Calculated properties

formula	space group	system	functional	work function φ [eV]
Nb4CrC4	I4/m	(130) surface plane	DFT (r2SCAN)	3.8
MoFe3Al6Si2	R-3m	(0001) surface plane	DFT (r2SCAN)	3.8
WOs	Pmma	(100) surface plane	DFT (r2SCAN)	4.9
Ti3P-type Ta3Si	-	(210) surface plane	DFT (r2SCAN)	3.8
Ti4GaB6	Cmmm	(010) surface	DFT (r2SCAN)	4.0
CaPd4Si2	P4_2/mnm	(201) surface plane	DFT (r2SCAN)	4.0
Cr2Ru3Al	P-3m1	(11-20) surface	DFT (PBEsol)	5.0
Ca2Si	P-62m	(10-10) surface plane	DFT (r2SCAN)	2.4
Ir3B	R-3c	(0001) surface plane	DFT (r2SCAN)	5.7